Simulation summary

Formula  System  Method  Remark  Surface preparation energy (distortion to the adsorption geometry) [eV]  Adsorbate contribution to the deformation energy [eV]  Adsorbate-surface interaction energy E_int at the adsorbed geometry [eV]  Nonlocal vdW term of the adsorption energy [eV]
aniline adsorbed on bare β-Si3N4(10-10)  molecularly adsorbed at 0.76 per nm²  r2SCAN+rVV10  at best metastable, as a reacted form is lower in r2SCAN+rVV10; a bond of the surface opens  0.63  0.14  -3.37  -0.47